Within r2SCAN-D4//ωB97X-D3(BJ), the ion-pair process e⁻ + Ru(C2H4)(CO) → [Ru(CO)]⁻ + [C2H4]⁺ + e⁻ (gas phase) (remark: not checked against measurements; a ground state's spin is unsure) is found to have a reaction threshold energy from thermochemistry at 0 K of 10.58 eV. gaseous Cd2Cl4 in the saturated vapor over solid CdCl2 (layered structure, space group R-3m, 1 formula unit per primitive cell) was studied in r2SCAN-D4//rev-vdW-DF2 (remark: the same calculation in rev-vdW-DF2 missed its lab check on differences between like compounds; melting and decomposition are ignored), where its mole fraction at the temperature giving a vapor pressure of 1 Torr equals 0.0056. Within r²SCAN, a freestanding (111) thin film (t = 4.04 nm) of nickel disilicide (NiSi2) (Fm-3m) (39-atomic-layer slab, Si-terminated on both sides, unrelaxed spacing of 0.78 Å to the subsurface Ni layer, T = 300 K, transport along [10-1], projected onto atomic spheres) is found to have a layer-resolved ballistic conductance fraction (layer 25 from the top, Si plane) of 1.3 %, a layer-resolved ballistic conductance fraction (layer 26 from the top, Ni plane) of 4.7 %, a layer-resolved ballistic conductance fraction (layer 27 from the top, Si plane) of 1.4 %, a layer-resolved ballistic conductance fraction (layer 28 from the top, Si plane) of 1.4 %, a layer-resolved ballistic conductance fraction (layer 29 from the top, Ni plane) of 5.0 % and a layer-resolved ballistic conductance fraction (layer 30 from the top, Si plane) of 1.4 %. one N atom replacing one Al atom 4.0 Å under the Al-terminated (110) face of Al3Ti (relaxed N position: off-site) was studied in rev-vdW-DF2, where its perpendicular height of nitrogen measured from the outermost atoms of the clean surface equals -2.55 Å, its deviation of the nitrogen atom from the regular lattice position equals 1.97 Å, its N–Ti NN distance equals 1.95 Å, its N–Al NN distance equals 2.05 Å, its Bader net atomic charge Q(N) equals -2.07 e and its maximal displacement magnitude among host atoms equals 0.18 Å. Within HSE06 on r2SCAN geometries, an O atom (bonded to 3 In and 1 Ga; 3.86 Å from the defect) at interstitial H (charge +1; as a hydroxyl; nearest metals Zn at 2.5 Å, Zn at 2.5 Å, In at 2.8 Å, In at 2.8 Å and Ga at 2.9 Å) in low-density a-InGaZnO4 (ρ = 5.24 g/cm³) (remark: such values missed their lab check; a learned potential made the glass; includes a lasting rearrangement of the glass) is found to have a ¹⁷O quadrupolar coupling constant C_Q of 2.77 MHz. Within optB88-vdW//r2SCAN+rVV10, the reaction O-H* + APTES → O-Si(OEt)2(C3H8N)* + EtOH (APTES = (3-aminopropyl)triethoxysilane) on model SiOCH: methylated a-SiO2, 2.8 Si-CH3 nm⁻², 1.4 OH nm⁻² (cell footprint 1.45 nm²) (remark: r2SCAN+rVV10 missed its lab check on barriers; one patch of a glass that a learned potential made; the slab may have a lower form) is found to have an activation energy from the adsorbed state of 1.18 eV and a transition-state energy relative to the separated reactants of -0.48 eV. Within TASK on r2SCAN geometries, hexagonal ZnO (P63mc) with H substituting for 2.78% of the O atoms (1.2×10²¹ cm⁻³) (neutral dopant in a 3m configuration, repeated periodically, cell clamped at the dopant-free r2SCAN lattice, SO coupling ignored) (remark: the same calculation in HSE06 missed its lab check; another form is close in energy, and other methods may prefer it) is found to have a calculated band gap change of the undoped host at the same electron concentration in a jellium background of -0.068 eV, an absorption-edge blueshift for the pristine host with as many added electrons and a uniform compensating background of 1.225 eV, an electron effective mass from the plasma frequency (undoped host in jellium, same n) of 0.458 m₀ and a bare plasma frequency ω_p of the dopant-free host with equally many electrons in jellium of 1.88 eV. Within optB88-vdW//rev-vdW-DF2, the reaction Mo(Cp)* → Mo* + (Cp)* on Mo(110) precovered with 10.7 O per nm² (1.12 nm² of surface per periodic cell) (remark: the same calculation in rev-vdW-DF2 missed its lab check on clean surfaces' barriers; the layer rearranges into a higher form than its reference, and a lower one may exist; the layer has a lower arrangement that the search missed; the saddle has no imaginary mode on a rigid slab; DFT didn't follow the whole path) is found to have a reverse activation barrier from the separately adsorbed products of 1.65 eV. Sc3P2 (Pnma) (b is the shortest and c the longest lattice vector) was studied in r²SCAN, where its a equals 6.949 Å, its unit-cell edge length b equals 3.772 Å and its lattice parameter c equals 14.419 Å. conversion of surface-bound cyclo[CCH(O)CHCHCHCH] to cyclo[CCCH(O)CHCHCH] by O adatoms, with OH* as co-product, on Ru(10-11) was studied in rev-vdW-DF2, where its d(C–H) at the transition state for the bond being cleaved equals 1.38 Å, its H-O bond length in the transition state (forming bond) equals 1.26 Å, its modulus of the imaginary harmonic frequency of the transition structure on a rigid slab equals 1541 cm^-1, its net Bader charge of the adsorbate at the transition state equals -1.76 e and its ΔZPE‡ (forward) equals -0.12 eV. Within harmonic transition-state theory on rev-vdW-DF2, the surface reaction Al(N(CH3)2)F2(ads) → AlF2(ads) + N(CH3)2(ads) on the Al termination of RuAl(100) (remark: this method missed its lab check on barriers) is found to have a log₁₀ of the forward rate constant k_f (s⁻¹) at 200 °C of -0.6, a log₁₀ of the forward rate constant k_f (s⁻¹) at 300 °C of 1.8, a log₁₀ of the forward rate constant k_f (s⁻¹) at 400 °C of 3.5, a log10(k_rev/s⁻¹) at 300 °C, per site at unit coverages of 9.9 and a log10 γ at 300 °C, γ = reaction probability per gas-surface collision of 0.0. the reaction Pd(O2CH)(g) + e⁻ → Pd⁻(g) + O2CH(g) was studied in r2SCAN-D4//ωB97X-D3(BJ) (remark: not checked against measurements), where its reaction threshold energy from thermochemistry at 0 K equals 2.35 eV.